Simulation summary

Calculations on Ti₅Si₄(001) grown on Bi(011̄2) with r2SCAN+rVV10 yield an interfacial work of separation of 1.65 J/m2, a shortest interatomic distance across the interface of 2.76 Å and a contact potential difference Φ(Ti₅Si₄) − Φ(Bi) of -0.55 eV. Calculations on Nb₂O₅(100) grown on RbHoSe₂(101̄4) with r2SCAN+rVV10 yield an interfacial work of separation of 0.69 J/m2, a shortest interatomic distance across the interface of 2.27 Å and an interfacial dipole energy of 0.43 eV. Calculations on Ba₂SnO₄(001) grown on SnO(001) with r2SCAN+rVV10 yield an interfacial work of separation of 0.27 J/m2, a shortest interatomic distance across the interface of 3.66 Å and an interfacial dipole energy of -0.53 eV. With r2SCAN+rVV10, we obtain for AlInN₂(110) [wurtzite (10-10)] grown on triclinic HfZrO₄(101) [baddeleyite (-101)] an interfacial work of separation of 2.42 J/m2, a shortest interatomic distance across the interface of 1.80 Å and an interfacial dipole energy of -0.53 eV. Calculations on Bi₂GeO₅(100) grown on trigonal Si₃N₄(101̄0) with r2SCAN+rVV10 yield an interfacial work of separation of 3.54 J/m2, a shortest interatomic distance across the interface of 1.62 Å and an interfacial dipole energy of -1.35 eV. With r2SCAN+rVV10, we obtain for NiBr₂(0001) grown on InSe(0001) [P6̄m2] an interfacial work of separation of 0.21 J/m2, a shortest interatomic distance across the interface of 3.66 Å and an interfacial dipole energy of -0.08 eV. Calculations on HgCdTe₂(112) [zincblende (110)] grown on La₄O₄Se₃(110) with r2SCAN+rVV10 yield an interfacial work of separation of 0.72 J/m2, a shortest interatomic distance across the interface of 2.14 Å and an interfacial dipole energy of 1.12 eV. With r2SCAN+rVV10, we obtain for Cu₂S(100) grown on AlInP₂(100) [zincblende (110)] an interfacial work of separation of 0.90 J/m2, a shortest interatomic distance across the interface of 2.27 Å and an interfacial dipole energy of -0.04 eV. Calculations on cubic TaN(100) grown on Al(100) with r2SCAN+rVV10 yield an interfacial work of separation of 1.87 J/m2, a shortest interatomic distance across the interface of 2.01 Å and a contact potential difference Φ(TaN) − Φ(Al) of -1.38 eV. With r2SCAN+rVV10, we obtain for HoTe(100) grown on CaTi₂O₄(001) an interfacial work of separation of 1.17 J/m2, a shortest interatomic distance across the interface of 2.15 Å and a contact potential difference Φ(HoTe) − Φ(CaTi₂O₄) of 0.54 eV. With r2SCAN+rVV10, we obtain for CaCrO₄(101) grown on InGaZnO₄(112̄0) an interfacial work of separation of 0.90 J/m2, a shortest interatomic distance across the interface of 2.07 Å and an interfacial dipole energy of -1.49 eV. With r2SCAN+rVV10, we obtain for hexagonal CdS(112̄0) grown on PtS(101) an interfacial work of separation of 1.03 J/m2, a shortest interatomic distance across the interface of 2.39 Å and an interfacial dipole energy of 0.01 eV. With r2SCAN+rVV10, we obtain for Pnma Sb2Se3(100) on F-43m BP(110) an interfacial work of separation of 0.56 J/m2, a shortest interatomic distance across the interface of 2.06 Å and an interfacial dipole energy of -0.44 eV. Calculations on RuAl(110) grown on cubic TaN(100) with r2SCAN+rVV10 yield an interfacial work of separation of 3.55 J/m2, a shortest interatomic distance across the interface of 2.15 Å and a contact potential difference Φ(RuAl) − Φ(TaN) of 1.70 eV. Calculations on Pmc21 InGaN2(100) [wurtzite (11-20)] on I-42d CuAlS2(101) with r2SCAN+rVV10 yield an interfacial work of separation of 1.39 J/m2, a shortest interatomic distance across the interface of 1.84 Å and an interfacial dipole energy of -0.91 eV. With r2SCAN+rVV10, we obtain for AgScO₂(0001) grown on BaTiSi₃O₉(0001) an interfacial work of separation of 1.14 J/m2, a shortest interatomic distance across the interface of 2.03 Å and an interfacial dipole energy of -1.47 eV.